LDA predicts that TiO$_{2}$:Al (rutile, 2 Al_Ti + 1 V_O in 16 f.u.) (lowest arrangement found, (110) film at 0% biaxial strain, space group Fmm2, the ideal rutile cell's axes a ≤ b, single domain at 0 K and fixed strain) (remark: the same calculation in r2SCAN+rVV10 missed its lab check; functionals disagree on whether it's polar; for one orientation of the dopants; the cell is polar, so this may be a frozen ferroelectric's response; r2SCAN+rVV10 missed a lab check of how strain shifts anatase's soft mode; undoped rutile TiO2 comes out much too soft) has a field-induced polarization perpendicular to the film at 1 MV/cm, for the softer field polarity of 8.02 μC cm⁻² and an energy-storage density W at 1 MV/cm normal to the film in the softer sense of 3.75 J/cm³.
PBEsol predicts that rs-MgO (16-f.u. supercell, 2 Mg replaced with Be) (one quasi-random cell, (001) film clamped to the lattice of TiN, space group P1, pseudocubic axes a ≤ b, single domain at 0 K and fixed strain) (remark: not checked against measurements; r2SCAN+rVV10 missed a lab check of how strain shifts anatase's soft mode; r2SCAN+rVV10 misses the rise in permittivity seen in real (Be,Mg)O films) has a field-induced polarization perpendicular to the film at 1 MV/cm, for the softer field polarity of 0.78 μC cm⁻² and an energy-storage density W at 1 MV/cm normal to the film in the softer sense of 0.40 J/cm³.
PBEsol gives the perovskite polymorph of SrTiO$_{3}$ ((110) film at -1% biaxial strain, space group Cm, pseudocubic axes a ≤ b, single domain at 0 K and fixed strain) (remark: the same calculation in r2SCAN+rVV10 missed its lab check; functionals disagree on whether it's polar; seems to include a switch that may be irreversible; the cell is polar, so this may be a frozen ferroelectric's response; its symmetry isn't settled; r2SCAN+rVV10 missed a lab check of how strain shifts anatase's soft mode; omits the quantum motion that keeps real SrTiO3 non-polar) a field-induced polarization perpendicular to the film at 1 MV/cm, for the softer field polarity of 35.83 μC cm⁻² and an energy-storage density W at 1 MV/cm normal to the film in the softer sense of 4.86 J/cm³.
PBEsol predicts that rutile TiO$_{2}$ codoped with 1 Al_Ti and 1 F_O per 8 f.u. (lowest arrangement found, (110) film at +2% biaxial strain, space group P1, the ideal rutile cell's axes a ≤ b, single domain at 0 K and fixed strain) (remark: the same calculation in r2SCAN+rVV10 missed its lab check; the cell is polar, so this may be a frozen ferroelectric's response; r2SCAN+rVV10 missed a lab check of how strain shifts anatase's soft mode; undoped rutile TiO2 comes out much too soft) has a field-induced polarization perpendicular to the film at 1 MV/cm, for the softer field polarity of 9.05 μC cm⁻² and an energy-storage density W at 1 MV/cm normal to the film in the softer sense of 4.86 J/cm³.
LDA gives rutile TiO2 with 2 Ga for Ti and 1 O vacancy in 8 formula units (lowest arrangement found, (110) film at -2% biaxial strain, space group Cm, the ideal rutile cell's axes a ≤ b, single domain at 0 K and fixed strain) (remark: the same calculation in r2SCAN+rVV10 missed its lab check; for one orientation of the dopants; the cell is polar, so this may be a frozen ferroelectric's response; r2SCAN+rVV10 missed a lab check of how strain shifts anatase's soft mode; undoped rutile TiO2 comes out much too soft) a field-induced polarization perpendicular to the film at 1 MV/cm, for the softer field polarity of 10.10 μC cm⁻² and an energy-storage density W at 1 MV/cm normal to the film in the softer sense of 4.83 J/cm³.
LDA gives TiO$_{2}$:Al (rutile, 2 Al_Ti + 1 V_O in 8 f.u.) (lowest arrangement found, (110) film at -1% biaxial strain, space group Cm, the ideal rutile cell's axes a ≤ b, single domain at 0 K and fixed strain) (remark: the same calculation in r2SCAN+rVV10 missed its lab check; r2SCAN+rVV10 missed a lab check of how strain shifts anatase's soft mode; undoped rutile TiO2 comes out much too soft) a field-induced polarization perpendicular to the film at 1 MV/cm, for the softer field polarity of 2.69 μC cm⁻² and an energy-storage density W at 1 MV/cm normal to the film in the softer sense of 1.39 J/cm³.
PBEsol gives Ba-substituted perovskite SrTiO$_{3}$ (4 Ba on Sr sites per 8 formula units) (one quasi-random cell, (001) film clamped to the lattice of LaNiO3, space group P42mc, pseudocubic axes a ≤ b, single domain at 0 K and fixed strain) (remark: the same calculation in r2SCAN+rVV10 missed its lab check; functionals give different forms of the perovskite cell; for one orientation of the dopants; the cell is polar, so this may be a frozen ferroelectric's response; r2SCAN+rVV10 missed a lab check of how strain shifts anatase's soft mode; omits the quantum motion that keeps real SrTiO3 non-polar) a field-induced polarization perpendicular to the film at 1 MV/cm, for the softer field polarity of 1.58 μC cm⁻² and an energy-storage density W at 1 MV/cm normal to the film in the softer sense of 0.79 J/cm³.
r2SCAN+rVV10 with PBEsol's Born charges and ε∞ gives TiO$_{2}$:Sc (rutile, 2 Sc_Ti + 1 V_O in 8 f.u.) (lowest arrangement found, (110) film at -2% biaxial strain, space group Imm2, the ideal rutile cell's axes a ≤ b, single domain at 0 K and fixed strain) (remark: this method missed its lab check; for one orientation of the dopants; r2SCAN+rVV10 missed a lab check of how strain shifts anatase's soft mode; undoped rutile TiO2 comes out much too soft) a field-induced polarization perpendicular to the film at 1 MV/cm, for the softer field polarity of 1.42 μC cm⁻² and an energy-storage density W at 1 MV/cm normal to the film in the softer sense of 0.71 J/cm³.
r2SCAN+rVV10 with PBEsol's Born charges and ε∞ predicts that TiO$_{2}$:Al (rutile, 2 Al_Ti + 1 V_O in 8 f.u.) (lowest arrangement found, (110) film clamped to the lattice of IrO2, space group Cm, the ideal rutile cell's axes a ≤ b, single domain at 0 K and fixed strain) (remark: this method missed its lab check; the cell is polar, so this may be a frozen ferroelectric's response; r2SCAN+rVV10 missed a lab check of how strain shifts anatase's soft mode; undoped rutile TiO2 comes out much too soft) has a field-induced polarization perpendicular to the film at 1 MV/cm, for the softer field polarity of 2.82 μC cm⁻² and an energy-storage density W at 1 MV/cm normal to the film in the softer sense of 1.42 J/cm³.
r2SCAN+rVV10 with PBEsol's Born charges and ε∞ gives rs-MgO (16-f.u. supercell, 2 Mg replaced with Be) (one quasi-random cell, (001) film clamped to the lattice of NbN, space group P1, pseudocubic axes a ≤ b, single domain at 0 K and fixed strain) (remark: not checked against measurements; r2SCAN+rVV10 missed a lab check of how strain shifts anatase's soft mode; r2SCAN+rVV10 misses the rise in permittivity seen in real (Be,Mg)O films) a field-induced polarization perpendicular to the film at 1 MV/cm, for the softer field polarity of 0.56 μC cm⁻² and an energy-storage density W at 1 MV/cm normal to the film in the softer sense of 0.28 J/cm³.
PBEsol predicts that anatase TiO$_{2}$:Zr (1 Zr_Ti per 8 f.u.) ((101) film at +2% biaxial strain, space group P1, the ideal anatase cell's axes, single domain at 0 K and fixed strain) (remark: the same calculation in r2SCAN+rVV10 missed its lab check; the cell is polar, so this may be a frozen ferroelectric's response; r2SCAN+rVV10 missed a lab check of how strain shifts anatase's soft mode) has a field-induced polarization perpendicular to the film at 1 MV/cm, for the softer field polarity of 5.03 μC cm⁻² and an energy-storage density W at 1 MV/cm normal to the film in the softer sense of 2.49 J/cm³.
r2SCAN+rVV10 with PBEsol's Born charges and ε∞ gives anatase TiO$_{2}$:Sn (1 Sn_Ti per 8 f.u.) ((101) film at +2% biaxial strain, space group Cm, the ideal anatase cell's axes, single domain at 0 K and fixed strain) (remark: this method missed its lab check; r2SCAN+rVV10 missed a lab check of how strain shifts anatase's soft mode) a field-induced polarization perpendicular to the film at 1 MV/cm, for the softer field polarity of 3.75 μC cm⁻² and an energy-storage density W at 1 MV/cm normal to the film in the softer sense of 1.86 J/cm³.
PBEsol gives Ba-substituted perovskite SrTiO$_{3}$ (4 Ba on Sr sites per 8 formula units) (one quasi-random cell, (001) film clamped to the lattice of SrVO3, space group P42mc, pseudocubic axes a ≤ b, single domain at 0 K and fixed strain) (remark: the same calculation in r2SCAN+rVV10 missed its lab check; for one orientation of the dopants; the cell is polar, so this may be a frozen ferroelectric's response; r2SCAN+rVV10 missed a lab check of how strain shifts anatase's soft mode; omits the quantum motion that keeps real SrTiO3 non-polar) a field-induced polarization perpendicular to the film at 1 MV/cm, for the softer field polarity of 1.82 μC cm⁻² and an energy-storage density W at 1 MV/cm normal to the film in the softer sense of 0.93 J/cm³.
PBEsol predicts that the perovskite polymorph of BaTiO$_{3}$ ((110) film at -2% biaxial strain, space group Amm2, pseudocubic axes a ≤ b, single domain at 0 K and fixed strain) (remark: the same calculation in r2SCAN+rVV10 missed its lab check; the cell is polar, so this may be a frozen ferroelectric's response; r2SCAN+rVV10 missed a lab check of how strain shifts anatase's soft mode) has a field-induced polarization perpendicular to the film at 1 MV/cm, for the softer field polarity of 3.87 μC cm⁻² and an energy-storage density W at 1 MV/cm normal to the film in the softer sense of 2.01 J/cm³.
PBEsol gives perovskite SrTiO3 with 3 Ba for Sr in 4 formula units (lowest arrangement found, (110) film at -2% biaxial strain, space group Pmm2, pseudocubic axes a ≤ b, single domain at 0 K and fixed strain) (remark: the same calculation in r2SCAN+rVV10 missed its lab check; for one orientation of the dopants; the cell is polar, so this may be a frozen ferroelectric's response; r2SCAN+rVV10 missed a lab check of how strain shifts anatase's soft mode; omits the quantum motion that keeps real SrTiO3 non-polar) a field-induced polarization perpendicular to the film at 1 MV/cm, for the softer field polarity of 5.39 μC cm⁻² and an energy-storage density W at 1 MV/cm normal to the film in the softer sense of 2.88 J/cm³.
LDA predicts that TiO$_{2}$:Ga (rutile, 2 Ga_Ti + 1 V_O in 8 f.u.) (lowest arrangement found, (101) film clamped to the lattice of IrO2, space group P1, the ideal rutile cell's axes, single domain at 0 K and fixed strain) (remark: the same calculation in r2SCAN+rVV10 missed its lab check; for one orientation of the dopants; r2SCAN+rVV10 missed a lab check of how strain shifts anatase's soft mode; undoped rutile TiO2 comes out much too soft) has a field-induced polarization perpendicular to the film at 1 MV/cm, for the softer field polarity of 6.92 μC cm⁻² and an energy-storage density W at 1 MV/cm normal to the film in the softer sense of 3.47 J/cm³.
LDA predicts that perovskite SrTiO3 with 4 Ca for Sr in 8 formula units (one quasi-random cell, (110) film at -2% biaxial strain, space group Pm, pseudocubic axes a ≤ b, single domain at 0 K and fixed strain) (remark: the same calculation in r2SCAN+rVV10 missed its lab check; the perovskite cell's tilts and polarity may come from its cation order; for one orientation of the dopants; the cell is polar, so this may be a frozen ferroelectric's response; r2SCAN+rVV10 missed a lab check of how strain shifts anatase's soft mode; omits the quantum motion that keeps real SrTiO3 non-polar) has a field-induced polarization perpendicular to the film at 1 MV/cm, for the softer field polarity of 10.27 μC cm⁻² and an energy-storage density W at 1 MV/cm normal to the film in the softer sense of 5.19 J/cm³.
LDA gives Ca-substituted perovskite SrTiO$_{3}$ (4 Ca on Sr sites per 8 formula units) (one quasi-random cell, (001) film clamped to the lattice of SrVO3, space group Pm, pseudocubic axes a ≤ b, single domain at 0 K and fixed strain) (remark: the same calculation in r2SCAN+rVV10 missed its lab check; the perovskite cell's tilts and polarity may come from its cation order; for one orientation of the dopants; seems to include a switch that may be irreversible; the cell is polar, so this may be a frozen ferroelectric's response; r2SCAN+rVV10 missed a lab check of how strain shifts anatase's soft mode; omits the quantum motion that keeps real SrTiO3 non-polar) a field-induced polarization perpendicular to the film at 1 MV/cm, for the softer field polarity of 52.50 μC cm⁻² and an energy-storage density W at 1 MV/cm normal to the film in the softer sense of 2.51 J/cm³.
LDA predicts that rutile TiO2 with 1 Mg for Ti and 1 O vacancy in 8 formula units (lowest arrangement found, (101) film clamped to the lattice of MoO2, space group P1, the ideal rutile cell's axes, single domain at 0 K and fixed strain) (remark: the same calculation in r2SCAN+rVV10 missed its lab check; for one orientation of the dopants; the cell is polar, so this may be a frozen ferroelectric's response; r2SCAN+rVV10 missed a lab check of how strain shifts anatase's soft mode; undoped rutile TiO2 comes out much too soft) has a field-induced polarization perpendicular to the film at 1 MV/cm, for the softer field polarity of 8.33 μC cm⁻² and an energy-storage density W at 1 MV/cm normal to the film in the softer sense of 3.97 J/cm³.
PBEsol predicts that Zr-substituted perovskite SrTiO$_{3}$ (1 Zr on Ti sites per 4 formula units) ((001) film at +3% biaxial strain, space group P1, pseudocubic axes a ≤ b, single domain at 0 K and fixed strain) (remark: the same calculation in r2SCAN+rVV10 missed its lab check; for one orientation of the dopants; seems to include a switch that may be irreversible; the cell is polar, so this may be a frozen ferroelectric's response; r2SCAN+rVV10 missed a lab check of how strain shifts anatase's soft mode; omits the quantum motion that keeps real SrTiO3 non-polar) has a field-induced polarization perpendicular to the film at 1 MV/cm, for the softer field polarity of 15.62 μC cm⁻² and an energy-storage density W at 1 MV/cm normal to the film in the softer sense of 2.91 J/cm³.
LDA gives rutile TiO2 with 1 Al for Ti and 1 Ta for Ti in 8 formula units (lowest arrangement found, (110) film at -2% biaxial strain, space group Cm, the ideal rutile cell's axes a ≤ b, single domain at 0 K and fixed strain) (remark: the same calculation in r2SCAN+rVV10 missed its lab check; for one orientation of the dopants; the cell is polar, so this may be a frozen ferroelectric's response; r2SCAN+rVV10 missed a lab check of how strain shifts anatase's soft mode; undoped rutile TiO2 comes out much too soft) a field-induced polarization perpendicular to the film at 1 MV/cm, for the softer field polarity of 9.78 μC cm⁻² and an energy-storage density W at 1 MV/cm normal to the film in the softer sense of 5.21 J/cm³.
LDA gives TiO$_{2}$:Al (rutile, 2 Al_Ti + 1 V_O in 16 f.u.) (lowest arrangement found, (101) film strained 50% of the way to the lattice of IrO2, space group Cm, the ideal rutile cell's axes, single domain at 0 K and fixed strain) (remark: the same calculation in r2SCAN+rVV10 missed its lab check; the rutile cell can't hold a distortion that may lower it; functionals give different space groups; for one orientation of the dopants; the cell is polar, so this may be a frozen ferroelectric's response; r2SCAN+rVV10 missed a lab check of how strain shifts anatase's soft mode; undoped rutile TiO2 comes out much too soft) a field-induced polarization perpendicular to the film at 1 MV/cm, for the softer field polarity of 15.30 μC cm⁻² and an energy-storage density W at 1 MV/cm normal to the film in the softer sense of 6.21 J/cm³.
PBEsol predicts that perovskite CaTiO3 ((111) film at +2% biaxial strain, space group Pc, pseudocubic axes a ≤ b ≤ c, single domain at 0 K and fixed strain) (remark: the same calculation in r2SCAN+rVV10 missed its lab check; seems to include a switch that may be irreversible; the cell is polar, so this may be a frozen ferroelectric's response; r2SCAN+rVV10 missed a lab check of how strain shifts anatase's soft mode; r2SCAN+rVV10 overestimates undoped CaTiO3's permittivity) has a field-induced polarization perpendicular to the film at 1 MV/cm, for the softer field polarity of 26.90 μC cm⁻² and an energy-storage density W at 1 MV/cm normal to the film in the softer sense of 11.85 J/cm³.
r2SCAN+rVV10 with PBEsol's Born charges and ε∞ predicts that perovskite SrTiO3 with 1 Zr for Ti in 4 formula units ((111) film clamped to the lattice of SrRuO3, space group P1, pseudocubic axes a ≤ b ≤ c, single domain at 0 K and fixed strain) (remark: this method missed its lab check; for one orientation of the dopants; seems to include a switch that may be irreversible; the cell is polar, so this may be a frozen ferroelectric's response; r2SCAN+rVV10 missed a lab check of how strain shifts anatase's soft mode; omits the quantum motion that keeps real SrTiO3 non-polar) has a field-induced polarization perpendicular to the film at 1 MV/cm, for the softer field polarity of 16.77 μC cm⁻² and an energy-storage density W at 1 MV/cm normal to the film in the softer sense of 3.43 J/cm³.